Cs3S2Se (P-62m) was studied in DFT-r2SCAN, where its heat of formation equals -1.1 eV/atom.

Within HSE06+D3, Ba3Br2O5Sc2 (I4/mmm) is found to have a heat of formation of -3.2 eV/atom.

Within r2SCAN+rVV10, Cs3Ni2I7 (Pmm2) is found to have a heat of formation of -1.0 eV/atom.

Within DFT-r2SCAN, AgF5Ti (Imma) is found to have a heat of formation of -2.9 eV/atom.

Within DFT-r2SCAN, AuTeTl (P4/nmm) is found to have a heat of formation of -0.1 eV/atom.

MgNiSe2 (P-3m1) was studied in DFT-r2SCAN, where its heat of formation equals -0.8 eV/atom.

BaGe4Rh4 (I4/m) (NSP calculation) was studied in DFT-r2SCAN, where its heat of formation equals -0.5 eV/atom.

Within DFT-r2SCAN, BiCa2IrO6 (R-3) is found to have a heat of formation of -1.9 eV/atom.